tetragonal SrZrO₃
functional: r²SCAN
effective mass of holes in the a–b plane: 3.5 m₀
effective mass of holes in the c direction: 1.7 m₀